First-principles data

compound & case & functional & remark & electronic contribution to the reaction energy [eV] & reaction free energy at 200 °C with each gas at 1 bar [eV] & reaction free energy at 300 °C with each gas at 1 bar [eV] & reaction free energy at 400 °C with each gas at 1 bar [eV] \\
\hline
reaction of Ni(CH$_{2}$CHCH$_{2}$)$_{2}$ gas with 17 O$_{3}$ gas to form solid nickel, 6 CO$_{2}$(g), 17 O$_{2}$(g) and 5 H$_{2}$O(g) & - & r²SCAN+rVV10//rev-vdW-DF2 & this method missed its lab check, putting depositions too far uphill & -67.03 & -73.46 & -74.88 & -76.26 \\
reaction 7 Al(CH3CH(CH2)CH3)3(g) + 2 Ni(CH2CHCH2)Cp(g) → Ni2Al3(s) + 2 Al(CH3CH(CH2)CH3)2(CH2CHCH2)(g) + 2 AlCp(g) + 17 CH3C(CH2)CH3(g) + 17/2 H2(g) & - & optB88-vdW//rev-vdW-DF2 & this method missed its lab check, putting depositions too far uphill & 9.34 & -7.46 & -10.45 & -13.44 \\
reaction MoCp2Cl2(g) + 6 HCHO(g) → Mo(s) + 5 C2H2(g) + 6 CO(g) + 5 H2(g) + 2 HCl(g) & - & optB88-vdW//rev-vdW-DF2 & this method missed its lab check, putting depositions too far uphill & 13.74 & 4.52 & 2.92 & 1.30 \\
reaction [Al(CH3)2Cl]2(g) + 1/3 [CuI]3(g) → Cu(s) + Al(CH3)2I(g) + Al(CH3)Cl2(g) + CH3(g) & - & RPBE//rev-vdW-DF2 & this method missed its lab check, putting depositions too far uphill & 2.09 & 0.66 & 0.39 & 0.12 \\
reaction 13/3 ScSi(s) + ScCp2Cl(g) → 1/3 ScCl3(s) + 5 ScH2(s) + 13/3 SiC(s) + 17/3 C(s) & - & rev-vdW-DF2 & this method missed its lab check, putting depositions too far uphill & -5.73 & -4.86 & -4.49 & -4.12 \\
reaction MoF$_{6}$(gas) + 4 SiH$_{3}$N(CH$_{3}$)$_{2}$(gas) ⟶ MoSi$_{2}$(solid) + 2 SiHF$_{3}$(gas) + 4 HN(CH$_{3}$)$_{2}$(gas) + 3 H$_{2}$(gas) & - & r²SCAN+rVV10//rev-vdW-DF2 & this method missed its lab check, putting depositions too far uphill & -7.57 & -9.57 & -10.02 & -10.46 \\
the reaction Co(acac)3(g) + 2 SiH3CH3(g) → CoSi2(s) + 11/5 CH2CCCCH2(g) + 6 CO(g) + 121/10 H2(g) & acac: acetylacetonate & r²SCAN+rVV10//rev-vdW-DF2 & this method missed its lab check, putting depositions too far uphill & 20.89 & 6.67 & 4.26 & 1.83 \\
reaction Ru(CH2CHCHCH2)(PhEt)(g) + 8 N2O(g) → Ru(s) + PhEt(g) + 4 CO2(g) + 3 H2(g) + 8 N2(g) & PhEt: ethylbenzene & r²SCAN+rVV10//rev-vdW-DF2 & this method missed its lab check, putting depositions too far uphill & -19.91 & -25.51 & -26.50 & -27.51 \\
the reaction W((CH3)3CN)2(N(CH3)2)2(g) + 2 SiCl4(g) + 5 H2(g) → WSi2(s) + 2 CH3C(CH2)CH3(g) + 2 CH3NCH2(g) + 8 HCl(g) + 2 NH3(g) & - & optB88-vdW//rev-vdW-DF2 & this method missed its lab check, putting depositions too far uphill & 8.54 & 3.66 & 2.67 & 1.70 \\
reaction Al(CH3CH(CH2)CH3)3(g) + 1/2 [CoCl2]2(g) → Co(s) + Al(CH3CH(CH2)CH3)Cl2(g) + 2 CH3C(CH2)CH3(g) + H2(g) & - & rev-vdW-DF2 & this method missed its lab check, putting depositions too far uphill & -1.55 & -3.51 & -3.86 & -4.21 \\
reaction Ir(hfac)(CO)2(g) + NH3(g) → Ir(s) + 2 CF3CHO(g) + HCN(g) + 2 CO(g) + 1/2 H2(g) & hfac: hexafluoroacetylacetonate & optB88-vdW//rev-vdW-DF2 & this method missed its lab check, putting depositions too far uphill & 4.10 & 0.90 & 0.32 & -0.26 \\
reaction 5/3 AlH3(N(CH3)3)(g) + WBr5(g) → W(s) + 5/3 AlBr3(g) + 5/3 N(CH3)3(g) + 5/2 H2(g) & - & rev-vdW-DF2 & this method missed its lab check, putting depositions too far uphill & -4.04 & -6.05 & -6.44 & -6.83 \\
reaction PtF6(g) + 3 Zn(C2H5)2(g) → Pt(s) + 3 Zn(g) + 6 C2H4(g) + 6 HF(g) & - & optB88-vdW//rev-vdW-DF2 & this method missed its lab check, putting depositions too far uphill & -2.33 & -9.65 & -11.08 & -12.50 \\
reaction RhCp(CO)2(g) + 29/4 O2(g) → Rh(s) + 7 CO2(g) + 5/2 H2O(g) & - & optB88-vdW//rev-vdW-DF2 & this method missed its lab check, putting depositions too far uphill & -31.45 & -31.65 & -31.75 & -31.84 \\
reaction TaH3Cp2(g) + 3 SiH2Cl2(g) → TaSi2(s) + SiCl2(g) + 5 C2H2(g) + 5/2 H2(g) + 4 HCl(g) & - & r²SCAN+rVV10//rev-vdW-DF2 & this method missed its lab check, putting depositions too far uphill & 15.68 & 9.03 & 7.79 & 6.53 \\
reaction 4 Ti(CH3)Cl3(g) + 3/2 N2H4(g) → TiN(s) + 3 TiCl4(g) + 4 CH3(g) + 2 NH3(g) & - & optB88-vdW//rev-vdW-DF2 & this method missed its lab check, putting depositions too far uphill & 1.23 & -1.17 & -1.59 & -2.00 \\
reaction 2 MoOCl4(g) + 4 H2(g) + 4/3 NH3(g) → Mo2N(s) + 1/6 N2(g) + 8 HCl(g) + 2 H2O(g) & - & RPBE//rev-vdW-DF2 & this method missed its lab check, putting depositions too far uphill & 2.00 & -0.07 & -0.49 & -0.90 \\
reaction 7 Al(CH3CH(CH2)CH3)3(g) + ZrBr4(g) → ZrAl3(s) + 4 Al(CH3CH(CH2)CH3)2Br(g) + 13 CH3C(CH2)CH3(g) + 13/2 H2(g) & - & r²SCAN+rVV10//rev-vdW-DF2 & this method missed its lab check, putting depositions too far uphill & 8.95 & -3.90 & -6.19 & -8.48 \\
the reaction 3/2 [Cu(Me-amd)]2(g) + 4 Al(CH3)3(g) → Cu3Al(s) + 3 Al(Me-amd)(CH3)2(g) + 6 CH3(g) & Me-amd: N,N'-dimethylacetamidinate & optB88-vdW//rev-vdW-DF2 & this method missed its lab check, putting depositions too far uphill & 3.99 & 1.16 & 0.67 & 0.18 \\
reaction 3/4 Pt(s) + H2O2(g) → 1/4 Pt3O4(s) + H2O(g) & - & optB88-vdW//rev-vdW-DF2 & not checked against measurements & -2.08 & -1.97 & -1.94 & -1.92 \\
the reaction ScCp3(g) + 1/2 Si2Cl6(g) + 3 H2(g) → ScSi(s) + 3 CpH(g) + 3 HCl(g) & - & r²SCAN+rVV10//rev-vdW-DF2 & this method missed its lab check, putting depositions too far uphill & 4.14 & 2.85 & 2.56 & 2.28 \\
reaction Ti(CH3)Cl3(g) + 7/2 [AlH(CH3)2]2(g) → TiAl(s) + 3 Al(CH3)3(g) + 3 Al(CH3)2Cl(g) + 7/2 H2(g) & - & rev-vdW-DF2 & this method missed its lab check, putting depositions too far uphill & 1.44 & -2.25 & -2.96 & -3.67 \\
reaction HfCl$_{4}$(gas) + 8 SiH$_{3}$Cl(gas) ⟶ HfSi$_{2}$(solid) + 6 SiCl$_{2}$(gas) + 12 H$_{2}$(gas) & - & r²SCAN+rVV10//rev-vdW-DF2 & this method missed its lab check, putting depositions too far uphill & 10.56 & 4.72 & 3.64 & 2.55 \\
reaction Ta(CH3)3Cl2(g) + (CH3)3CNH2(g) → TaN(s) + 5/4 CH2CCH2(g) + 13/4 CH4(g) + 2 HCl(g) & - & rev-vdW-DF2 & this method missed its lab check, putting depositions too far uphill & 0.61 & -2.46 & -3.01 & -3.55 \\
reaction Hf(CH3O)(MeCp)2(CH3)(g) + SiH2Cl2(g) → HfSi(s) + 2 cyclo[C(CH2)CHCHCHCH](g) + HCHO(g) + H2(g) + CH4(g) + 2 HCl(g) & - & RPBE//rev-vdW-DF2 & this method missed its lab check, putting depositions too far uphill & 5.42 & 1.66 & 0.98 & 0.30 \\
the reaction 5 Mo(C6H6)2(g) + 3 SiHCl3(g) + 3 H2(g) → Mo5Si3(s) + 10 C6H6(g) + 9 HCl(g) & - & RPBE//rev-vdW-DF2 & this method missed its lab check, putting depositions too far uphill & -5.81 & -11.63 & -12.84 & -14.03 \\
reaction 3/2 [RhCl3]2(g) + 7/2 Si2H6(g) → Rh3Si4(s) + 3 SiHCl3(g) + 9 H2(g) & - & rev-vdW-DF2 & this method missed its lab check, putting depositions too far uphill & -18.38 & -21.67 & -22.28 & -22.90 \\
reaction Ni(EtCp)2(g) + Al(CH3)3(g) → NiAl(s) + 2 cyclo[C(CHCH3)CHCHCHCH](g) + 3/2 C2H4(g) + 5/2 H2(g) & - & r²SCAN+rVV10//rev-vdW-DF2 & this method missed its lab check, putting depositions too far uphill & 2.47 & -0.38 & -0.86 & -1.35 \\
the reaction Ti(N(CH3)2)3Cp(g) + 8 Al(CH3)2Cl(g) + 9/2 H2(g) → Al3Ti(s) + AlCp(g) + 4 Al(CH3)Cl2(g) + 3 HCN(g) + 15 CH4(g) & - & r²SCAN+rVV10//rev-vdW-DF2 & this method missed its lab check, putting depositions too far uphill & -1.91 & -6.73 & -7.77 & -8.76 \\
reaction 2 CoSi2(s) + CoH(PF3)4(g) → 2 CoP2(s) + CoSi(s) + 3 SiF4(g) + 1/2 H2(g) & - & RPBE//rev-vdW-DF2 & this method missed its lab check, putting depositions too far uphill & -9.32 & -10.87 & -11.16 & -11.44 \\
reaction 3 TaSi2(s) + TaH3Cp2(g) → 6 SiC(s) + 4 TaC(s) + 13/2 H2(g) & - & rev-vdW-DF2 & this method missed its lab check, putting depositions too far uphill & -5.45 & -9.42 & -9.99 & -10.57 \\
reaction 6 HfN(s) + (CH3)2NNH2(g) → 2 Hf3N4(s) + 2 CH4(g) & - & RPBE//rev-vdW-DF2 & not checked against measurements & -3.03 & -3.64 & -3.73 & -3.82 \\